DFT results

Task: estimate the DFT (LDA) result for Zn3CuMgO5 (Imm2).
Answer: formation energy -1.7 eV/atom

Q: What does r2SCAN+rVV10 give for PbIn2I6 (R3) (remark: doubtful: it includes the strain energy of another functional's geometry)?
A: The formation energy is -0.9 eV/atom.

Q: What does DFT-r2SCAN give for ferroelectric orthorhombic hafnium oxide (shear strain of +3.6% between the [100] and [010] directions)?
A: The static dielectric constant is 22.
In experiments on HfO2 (orthorhombic ferroelectric, Pca21), the static permittivity is 30 (approximate value, polycrystalline film).

Q: What does DFT-r2SCAN give for Sc2CaSe4 (I422) (same cell size and shape as CaAl2Se4)?
A: The computed band gap is 1.3 eV.